At the vdW-DF-cx level, ScInCrWO8 (P3m1, trigonal) shows a hole effective mass mh* harmonically averaged over directions of 2.395 m_e.

According to DFT (PBEsol), ScGa2AlN4 (Pm, monoclinic) (remark: doubtful) has a hole effective mass mh* harmonically averaged over directions of 0.631 m_e.

At the r2SCAN meta-GGA level, Na2TlPO4 (I-42m) (remark: doubtful) shows a hole effective mass mh* harmonically averaged over directions of 0.883 m_e.

At the r2SCAN+D3(BJ)-ATM level, a two-dimensional structure of In2S3 (Cmc21, orthorhombic) (2-layer) shows a hole effective mass mh* harmonically averaged over directions of 1.821 m_e.

According to r2SCAN meta-GGA, NaLi2Au3C6 (R32) has a hole effective mass mh* harmonically averaged over directions of 1.001 m_e, a Voigt–Reuss–Hill shear modulus of 20.92 GPa, an E_Hill of 54.26 GPa, a max. Γ phonon freq. (computed cell) of 2041 cm-1 and a Poisson's ratio (Hill) of 0.296.

According to DFT-LDA, YBi3O4Se2 (Amm2, orthorhombic) has a hole effective mass mh* harmonically averaged over directions of 0.481 m_e.

According to optB88-vdW, LuScCl4Br2 (C2, monoclinic) has a hole effective mass mh* harmonically averaged over directions of 1.020 m_e and a ΔH_mix relative to ScCl2Br (C2/m) and LuCl2Br (C2/m) of 0.030 meV atom⁻¹.

At the r2SCAN+D3(BJ) level, a sheet of HfS2 (R-3m) (1 layer) shows a hole effective mass mh* harmonically averaged over directions of 0.267 m_e.

According to LMBJ, Mg2Hg2TeSe3 (Pm, monoclinic) (remark: doubtful) has a hole effective mass mh* harmonically averaged over directions of 0.664 m_e.

According to DFT-LDA, SrGe2I6 (C2/m, monoclinic) (remark: doubtful) has a hole effective mass mh* harmonically averaged over directions of 0.850 m_e.

According to DFT (PBEsol), KBaHgSb (F-43m, cubic) has a hole effective mass mh* harmonically averaged over directions of 0.393 m_e, a Voigt–Reuss–Hill shear modulus of 16.20 GPa, an E_Hill of 40.24 GPa, a stiffness matrix element C11 of 42.95 GPa and a stiffness matrix element C12 of 17.54 GPa.

According to rev-vdW-DF2, B1 BaO has a hole effective mass mh* harmonically averaged over directions of 1.011 m_e.

According to rSCAN, ZnTe (R-3m, rhombohedral) has a hole effective mass mh* harmonically averaged over directions of 0.344 m_e. Experimentally, ZnTe (zincblende, F-43m) has a hole mass of 0.65 m_e.

At the r2SCAN+SOC level, KTlS (P21/m) shows a hole effective mass mh* harmonically averaged over directions of 0.955 m_e.

At the r2SCAN+D3(BJ) level, HBiSe2O6 (Cc, monoclinic) shows a hole effective mass mh* harmonically averaged over directions of 3.655 m_e.

At the SOGGA level, PbCd3Se4 (I-42m, tetragonal) shows a hole effective mass mh* harmonically averaged over directions of 0.804 m_e, a Voigt–Reuss–Hill shear modulus of 4.97 GPa, an E_Hill of 14.40 GPa, a stiffness matrix element C11 of 56.08 GPa, a stiffness matrix element C12 of 44.06 GPa and a stiffness matrix element C13 of 43.67 GPa.